DFT results

| Compound | Space group | Case | Method | Remark | Result |
|---|---|---|---|---|---|
| tetragonal cesium magnesium chloride Cs2MgCl4 | #139 | - | GGA-PBEsol | - | energy of formation -2.0 eV/atom |
| trigonal magnesium beryllium zinc telluride MgBeZn2Te4(11-20) | #156 | 10.6 Å film | HSE | - | ionization energy 5.8 eV |
| tetragonal Hf4ZrRh intermetallic | #123 | - | LDA (VWN) | - | density of states within about 0.4 eV of the Fermi level 1.103 states/eV per atom |
| HfZrAu2 | P4mm | neutral Au vacancy (next to 8 Au, 2 Hf and 4 Zr), 32-atom cell | GGA-PBEsol | - | density of states within about 0.4 eV of the Fermi level 0.541 states/eV per atom |
| lanthanum indium germanide La3In2Ge | - | thin (10-10)-oriented layer, about 9 Å thick (on the ordered crystal's own axes) | r²SCAN | - | work function 3.1 eV |
| rock-salt hafnium(III) nitride | - | arsenic-for-nitrogen substitution, 1 in 27 | r2SCAN+SOC | - | density of states within about 0.4 eV of the Fermi level 0.288 states/eV per atom |
| tetragonal hafnium cobalt germanide HfCoGe | #129 | - | HSE | - | density of states within about 0.4 eV of the Fermi level 0.449 states/eV per atom |
| B20 ruthenium monosilicide | - | iridium-for-ruthenium substitution, 1 in 16 | TPSS | doubtful: the smearing may have much effect on the result | net spin moment of the cell 0.001 μB; largest spin moment on one atom 0.000 μB |
| Co3Ga2Al | P4/mmm | neutral N interstitial, 24-atom cell | HSEsol | - | density of states within about 0.4 eV of the Fermi level 0.261 states/eV per atom; spin polarisation near the Fermi level 3.42 %; net spin moment of the cell 9.095 μB; largest spin moment on one atom 1.238 μB |
| Nb6WPd | I4/mmm | (100) surface, 4.6 Å film | HSE12 | - | work function 4.3 eV |
| Sr2MnAsO6 | I4/m | neutral Mn vacancy, 40-atom cell | PBEsol+DMFT | - | largest lasting moment of a d shell in the paramagnet 2.997 μB; largest instantaneous moment of a d shell 3.195 μB |
| monoclinic Mn2Ni4Zn3 intermetallic | #12 | (001) surface plane, 14.7 Å film | GGA-PBEsol | - | mean distance to the nearest neighbour 2.446 Å; distance between the film's outermost nuclei 13.72 Å; shortest distance between two atoms 2.417 Å |
| cubic Pd2AgSn intermetallic | #225 | - | LDA | doubtful: it includes the strain energy of another functional's geometry | energy of formation -0.4 eV/atom |
| hexagonal TiAl2 intermetallic | #194 | vanadium-for-titanium substitution, 1 in 12 | r²SCAN | - | lattice constant a 5.102 Å; lattice constant c 8.358 Å; mean distance from the doped site to its 16 nearest neighbours 3.010 Å; change in volume per atom -0.685 % |
| monoclinic La3PtCu intermetallic | #12 | (010) surface plane, 6.1 Å film | GGA-PBEsol | - | surface energy 1.1 J/m2 |
| beta-KP2SbSe6 | - | calcium-for-potassium substitution, 1 in 4 | GGA-PBEsol | - | substitution energy -0.6 eV |
| tetragonal Y2SiSe(001) | #141 | 8.6 Å film | HISS | - | work function 3.8 eV |
| tetragonal TiNbCN(110) | #109 | 6.1 Å film | r²SCAN | - | density of states within about 0.2 eV of the Fermi level 0.428 states/eV per atom |
| CsRb2Au3SbAs | R3m | - | PET-OMat-S (machine-learned potential) | - | transverse speed of sound in a polycrystal 0.874 km/s; elastic Debye temperature 89.70 K |
| orthorhombic lanthanum lutetium niobium oxide LaLu2NbO7 | #63 | - | HSE | doubtful: the cell and its end members may not have kept one structure | energy of mixing from La3NbO7 and Lu3NbO7 in the Cmcm structure -38.94 meV/atom |
| hexagonal LaRh6Si3Sb | #187 | lead-for-silicon substitution, 1 in 9 | r2SCAN+SOC | doubtful: it includes the strain energy of another functional's geometry | substitution energy 2.0 eV |
| CaCu3S3 | R-3 | Mg substituting for Ca, 1 in 4 | r²SCAN | - | lattice constant a 6.583 Å; lattice constant c 19.60 Å; mean distance from the doped site to its 6 nearest neighbours 2.694 Å; change in volume per atom -2.048 % |
| monoclinic scandium indium chromium fluoride ScInCrF6 | #5 | neutral native fluorine interstitial, 27-atom cell | r2SCAN+rVV10 | - | net spin moment of the cell 11 μB; largest spin moment on one atom 3.305 μB |
| trigonal hafnium zirconium carbide Hf5ZrC6 | #164 | neutral hafnium vacancy (site 1 of 3), 36-atom cell | rMS-RPBEl | - | density of states within about 0.4 eV of the Fermi level 0.280 states/eV per atom |
| tetragonal TiCuAl6 intermetallic | #123 | neutral aluminum vacancy (next to 8 Al and 4 Cu), 32-atom cell, from the pure elements | r²SCAN | - | defect formation energy 0.5 eV |
| tetragonal Ti2CoGa intermetallic | #123 | palladium-for-cobalt substitution, 1 in 8 | GGA-PBEsol | - | density of states within about 0.4 eV of the Fermi level 1.008 states/eV per atom |
| monoclinic yttrium zinc selenide Y6ZnSe5(010) | #12 | 18.2 Å film | GGA-PBEsol | - | surface energy 1.0 J/m2 |
| orthorhombic CrAl intermetallic | #74 | neutral aluminum-on-chromium antisite, 36-atom cell, Al-rich | PET-OMat-S (machine-learned potential) | - | defect formation energy 0.2 eV |
| tetragonal uranium bismuth nitride U2BiN2(101) | #139 | 11.0 Å film | LDA | doubtful: it includes the strain energy of another functional's geometry | surface energy 1.6 J/m2 |
| tetragonal NiCu2Al intermetallic | #119 | (100) surface plane, 3.6 Å film | r²SCAN | - | work function 4.5 eV |
| tetragonal BaMgAu intermetallic | #129 | (101) surface plane, 11.9 Å film | r2SCAN+SOC | - | surface energy 0.7 J/m2 |
| NbW3S5Te3 | P3m1 | As substituting for S (site 3 of 5), 1 in 15 | rVV10 | doubtful | density of states within about 0.4 eV of the Fermi level 0.459 states/eV per atom |